fluorinated wurtzite ZnO(10-10) with 11.9 F/nm², reaction Zn(NH2)* + F* → Zn vacancy + ZnF(NH2)(g) at a top Zn atom (originally bonded to 4 F and 1 O), cell area 1.34 nm² / rev-vdW-DF2//r2SCAN+rVV10 (remark: not checked against measurements; the surface is metastable, as it has a lower form) / etch product desorption energy: 2.75 eV
bare monoclinic HfO2(-111), reaction Hf(SCH3)4* + 4 H* (on O) → Hf vacancy holding 4 H + Hf(SCH3)4(g) at a top Hf atom (originally bonded to 6 O), 1.31 nm² cell / rev-vdW-DF2//r2SCAN+rVV10 (remark: not checked against measurements; a state may be metastable; the last uptake includes an O atom's return to its site) / etch product desorption energy: 4.40 eV
ZnF2(110), reaction Zn(NMe2)* + F* → Zn vacancy + ZnF(NMe2)(g) at a top Zn atom (originally bonded to 5 F), cell area 1.65 nm² / rev-vdW-DF2//r2SCAN+rVV10 (remark: not checked against measurements) / etch product desorption energy: 2.71 eV
fluorinated β-Ga2O3(010), with 11.6 F per nm², reaction Ga(hfac)* + 2 F* → Ga vacancy + GaF2(hfac)(g) at a top Ga atom (originally bonded to 3 F and 2 O), 1.37 nm² cell / RPBE//r2SCAN+rVV10 (remark: not checked against measurements; a state may be metastable; the surface is metastable, as it has a lower form) / etch product desorption energy: 1.20 eV
AlF3 (amorphous), reaction Al(PMe3)* + 3 F* → Al vacancy + AlF3(PMe3)(g) at a top Al atom (originally bonded to 5 F), cell area 1.39 nm² / r2SCAN+rVV10 (remark: not checked against measurements; a state may be metastable; one site of one small amorphous model) / etch product desorption energy: 3.85 eV
F-covered monoclinic ZrO2(-111), 18.0 F atoms/nm², reaction ZrH4* → Zr vacancy + ZrH4(g) at a top Zr atom (originally bonded to already come out onto the surface, 6.4 Å from its site, and has 6 F), 1.33 nm² cell of a rebuilt version of the surface / ωB97M-V//r2SCAN+rVV10 (remark: not checked against measurements; includes a rearrangement of the surface; the surface has many rebuilt forms, and lower ones may exist; the surface is metastable, as it has a lower form) / etch product desorption energy: 4.10 eV
ZnCl2(100) (δ polymorph), reaction Zn(py)* + 2 Cl* → Zn vacancy + ZnCl2(py)(g) (py = pyridine) at a top Zn atom (originally bonded to 4 Cl), cell area 1.82 nm² / RPBE//r2SCAN+rVV10 (remark: not checked against measurements) / etch product desorption energy: 0.54 eV
fluorinated alpha-Al2O3(0001), 10.2 F/nm², reaction Al* + 3 F* → Al vacancy + AlF3(g) at a top Al atom (originally bonded to 3 F and 3 O), 1.37 nm² cell of a rebuilt version of the surface / HSE06-D3(BJ)//r2SCAN+rVV10 (remark: not checked against measurements; the starting site has a lower form; the surface has many rebuilt forms, and lower ones may exist) / etch product desorption energy: 4.54 eV
LaF3(0001), reaction La(CO)2* + 3 F* → La vacancy + LaF3(CO)2(g) at a top La atom (originally bonded to 9 F), cell area 1.33 nm² / rev-vdW-DF2//r2SCAN+rVV10 (remark: not checked against measurements; a state may be metastable) / etch product desorption energy: 2.64 eV
NiCl2(10-14), reaction Ni(OCH3)* + Cl* → Ni vacancy + NiCl(OCH3)(g) at a top Ni atom (originally bonded to 5 Cl), cell area 1.44 nm² / ωB97M-V//r2SCAN+rVV10 (remark: not checked against measurements) / etch product desorption energy: 3.90 eV
ScF3(100) at its fivefold site, reaction Sc(acac)2* + F* → Sc vacancy + ScF(acac)2(g) at a top Sc atom (originally bonded to 5 F), 1.62 nm² cell / rev-vdW-DF2//r2SCAN+rVV10 (remark: not checked against measurements; a state may be metastable; crowded by its periodic images; the vacancy's form may be peculiar to r2SCAN+rVV10) / etch product desorption energy: 4.21 eV
β-ZrF4(100) with one added ZrF4 unit, reaction ZrCl4* → ZrCl4(g) at the added Zr atom (originally bonded to 6 F), 1.54 nm² cell / HSE06-D3(BJ)//r2SCAN+rVV10 (remark: not checked against measurements; a state may be metastable) / etch product desorption energy: 1.41 eV
beta-ZrF4 (-111), reaction ZrCl* + 3 F* → Zr vacancy + ZrF3Cl(g) at a top Zr atom (originally bonded to 6 F), cell area 1.80 nm² / ωB97M-V//r2SCAN+rVV10 (remark: not checked against measurements) / etch product desorption energy: 2.66 eV
F-covered monoclinic ZrO2(-111), 18.0 F atoms/nm², reaction ZrI* + 3 F* → Zr vacancy + ZrF3I(g) at a top Zr atom (originally bonded to already come out onto the surface, 6.4 Å from its site, and has 6 F), 1.33 nm² cell of a rebuilt version of the surface / ωB97M-V//r2SCAN+rVV10 (remark: not checked against measurements; the surface has many rebuilt forms, and lower ones may exist; the surface is metastable, as it has a lower form) / etch product desorption energy: 2.53 eV
sixfold-coordinated site on GaF3(01-12), reaction GaCl3* → Ga vacancy + GaCl3(g) at a top Ga atom (originally bonded to 6 F), cell area 2.01 nm² / RPBE//r2SCAN+rVV10 (remark: not checked against measurements; a state may be metastable) / etch product desorption energy: -0.06 eV
bare rutile SnO2(110), reaction Sn(OCH3)4* + 4 H* (on O) → Sn vacancy holding 4 H + Sn(OCH3)4(g) at a top Sn atom (originally bonded to 5 O), 1.29 nm² cell / rev-vdW-DF2//r2SCAN+rVV10 (remark: not checked against measurements; a state may be metastable; sensitive to the slab's thickness) / etch product desorption energy: 2.85 eV
bare MgO(100) surface, reaction MgCl2(PMe3)* + 2 H* (on O) → Mg vacancy holding 2 H + MgCl2(PMe3)(g) at a top Mg atom (originally bonded to 5 O), cell area 1.41 nm² / r2SCAN+rVV10 (remark: not checked against measurements; a state may be metastable) / etch product desorption energy: 3.13 eV
Mo(110) with an adatom, reaction Mo(acac)2* → Mo(acac)2(g) at the added Mo atom (originally bonded to 4 Mo), 1.75 nm² cell / rev-vdW-DF2//r2SCAN+rVV10 (remark: not checked against measurements; a state may be metastable) / etch product desorption energy: 7.54 eV
In2O3 (bixbyite), (111) surface, no adsorbates, reaction In(CF3COO)3* + 3 H* (on O) → In vacancy holding 3 H + In(CF3COO)3(g) at a top In atom (originally bonded to 5 O), cell area 1.78 nm² / ωB97M-V//r2SCAN+rVV10 (remark: not checked against measurements; a state may be metastable) / etch product desorption energy: 4.99 eV
Ni(111) with an adatom, reaction Ni(hfac)2* → Ni(hfac)2(g) at the added Ni atom (originally bonded to 3 Ni), 1.30 nm² cell / rev-vdW-DF2//r2SCAN+rVV10 (remark: not checked against measurements; a structure isn't fully relaxed; another spin state is close in energy; crowded by its periodic images) / etch product desorption energy: 2.31 eV
HfF4(100), reaction Hf(SCH3)* + 3 F* → Hf vacancy + HfF3(SCH3)(g) at a top Hf atom (originally bonded to 6 F), cell area 1.52 nm² / HSE06-D3(BJ)//r2SCAN+rVV10 (remark: not checked against measurements) / etch product desorption energy: 3.66 eV
MgCl2(10-14), reaction Mg(py)* + 2 Cl* → Mg vacancy + MgCl2(py)(g) (py = pyridine) at a top Mg atom (originally bonded to 5 Cl), cell area 1.56 nm² / rev-vdW-DF2//r2SCAN+rVV10 (remark: not checked against measurements) / etch product desorption energy: 2.83 eV
SnF4(001), reaction Sn(acac)4* → Sn vacancy + Sn(acac)4(g) at a top Sn atom (originally bonded to 6 F), cell area 1.65 nm² / HSE06-D3(BJ)//r2SCAN+rVV10 (remark: not checked against measurements; a state is an ion pair, not a neutral adsorbed molecule; a state may be metastable; crowded by its periodic images) / etch product desorption energy: 4.20 eV
AgCl(100), reaction Ag(PMe3)2* + Cl* → Ag vacancy + AgCl(PMe3)2(g) at a top Ag atom (originally bonded to 4 Cl), cell area 1.81 nm² / r2SCAN+rVV10 (remark: not checked against measurements; a state is an ion pair, not a neutral adsorbed molecule; a state may be metastable; the whole slab distorted, so it may not be the real surface) / etch product desorption energy: 2.50 eV